Computed values

rutile SnO₂; LDA; relative energy vs. the Cc polymorph -476.9 meV atom⁻¹